Task: estimate the transition-state theory on ωB97M-V//PBE0-D3(BJ) result for the gas-phase reaction La(OtBu)3 + NH3 → La(NH2)(OtBu)2 + tBuOH (remark: not checked against measurements; the saddle lies below the separated products; the reactants first form a complex; the barrier from the reactants' complex may be much higher).
Answer: lg(k′/s⁻¹) at 200 °C and 100 Pa coreactant partial pressure, pseudo-first-order -0.7, lg(k′/s⁻¹) at 300 °C and 100 Pa coreactant partial pressure, pseudo-first-order 1.1 and lg(k′/s⁻¹) at 400 °C and 100 Pa coreactant partial pressure, pseudo-first-order 2.4